First-principles data

PBEsol on HSE06 geometries predicts that Si on the Al site complexed with the Al vacancy in alpha-Al₂O₃ (space group R3̄c) (charge -1, spin 1/2, about C1 symmetry, nucleus: Al with 6 O at 1.86 to 1.94 Å, 1.89 Å from the atom with the most spin) has a quadrupole coupling eQVzz/h of ²⁷Al of -2.92 MHz and a net spin on the atom (in its Voronoi cell) of -0.003 electrons. DFT-HSE06 gives antisite Al on the N sublattice in AlN (charge -1, spin 1/2, about Cs symmetry, nucleus: Al with 4 N at 1.86 to 1.90 Å, 4.84 Å from the atom with the most spin, mean of 2 alike) a quadrupole coupling eQVzz/h of ²⁷Al of 2.78 MHz, a field-gradient asymmetry η of 0.51, a net spin on the atom (in its Voronoi cell) of 0.007 electrons, a net s spin on the atom (in its PAW sphere) of 0.001 electrons, a net p spin on the atom (in its PAW sphere) of 0.003 electrons and a net d spin on the atom (in its PAW sphere) of 0.002 electrons.